First-principles data

compound; space group; method; double refraction; refractive index n; lab value
Li2SiSe3; Cmc2_1, orthorhombic; r2SCAN, of the electrons alone, at long wavelengths; 0.128; 2.176; -
Ga2BAs3O12; P6_3/m, hexagonal; r2SCANh, of the electrons alone, at long wavelengths; 0.021; 1.730; -
Ca2Ge3O8; C2/m; r2SCAN, of the electrons alone, at long wavelengths; 0.094; 1.846; -
vanadium(II) oxide; Pmmn, orthorhombic; HSE06, on the structure from r2SCAN+U, of the electrons alone, at long wavelengths; 0.113; 2.349; -
Sc2GeO5; C2/c, monoclinic; r2SCAN, of the electrons alone, at long wavelengths; 0.020; 1.916; -
alpha-dibismuth trimolybdenum dodecaoxide; -; HSE06, of the electrons alone, at long wavelengths; 0.132; 2.097; -
CrBa2O5; C2/m, monoclinic; r2SCAN0, of the electrons alone, at long wavelengths; 0.047; 1.794; -
Ca3Al2O6; I4/mmm; PBE0, of the electrons alone, at long wavelengths; 0.021; 1.796; Ca3Al2O6 (cubic, Pa-3): refractive index 1.71 (clinker mineral)
HfSiO4; I41/amd; r2SCANh, of the electrons alone, at long wavelengths; 0.052; 1.892; -
RbBiO2; C2/c; r2SCAN, of the electrons alone, at long wavelengths; 0.319; 1.923; -
BiAcO3; P2_1/c, monoclinic; r2SCANh, of the electrons alone, at long wavelengths; 0.155; 2.233; -
InCu2BS4; I-4, tetragonal; B3LYP, of the electrons alone, at long wavelengths; 0.015; 2.574; -
In5Bi3S12; P-1, triclinic; HSE06, of the electrons alone, at long wavelengths; 0.223; 2.885; -
CrInTeO6; P-31c, trigonal; HSE06, on the structure from r2SCAN, of the electrons alone, at long wavelengths; 0.171; 2.034; -
langasite-type SnGa5La3O14; -; r2SCANh, of the electrons alone, at long wavelengths; 0.015; 1.907; -
zirconium orthogermanate; I4_1/a, tetragonal; PBE0, of the electrons alone, at long wavelengths; 0.053; 2.061; -